Simulation summary

Q: What does PBE give for Be₄Ni₂N₃ (space group P3̄m1)?
A: The net magnetization is 0.2 μB/atom.

Q: What does r2SCAN give for Li₇Rh (space group P4/mmm)?
A: The net magnetization is 0.0 μB/atom.